First-principles data

r²SCAN+rVV10 gives the band of the antisymmetric C-H stretch of CH3 bonded to N (the lower in wavenumber of 2 such; 2 modes per cell) at the reacting site after the step SiMe3(NMe2) → SiMe3* + NMe2* on bare α-quartz SiO2(0001), closed by siloxane bridges (1.4 nm² cell) (remark: such values missed their lab check in r2SCAN+rVV10; the product may have lower forms) a minimum harmonic wavenumber among the band's modes of 3024 cm^-1 and a max. harmonic freq. in the band of 3031 cm^-1.